{"formula": "sapphire (alumina)", "case": "C_O–Zn_Al pair, charge 0, spin 1/2, about C1 symmetry, nucleus: Al with 5 O at 1.80 to 2.03 Å and 1 C at 2.00 Å, 2.0 Å from the atom with the most spin", "xc": "DFT-HSE06", "remark": "this charge is never the stable one; the isotropic part lacks core polarization", "isotropic component of the aluminum-27 hyperfine interaction [MHz]": 18.3, "²⁷Al dipolar hyperfine coupling b (A∥ = a_iso + 2b) [MHz]": 5.65}
{"formula": "wurtzite AlN", "sg": "P63mc", "case": "Hf on Al's site next to interstitial H, charge +1, spin 1/2, about Cs symmetry, nucleus: Al with 4 N at 1.88 to 1.90 Å, 3.63 Å from the atom with the most spin", "xc": "PBEsol on HSE06 geometries", "remark": "this charge is never the stable one; the isotropic part lacks core polarization", "isotropic component of the aluminum-27 hyperfine interaction [MHz]": 10.9, "²⁷Al dipolar hyperfine coupling b (A∥ = a_iso + 2b) [MHz]": 0.86}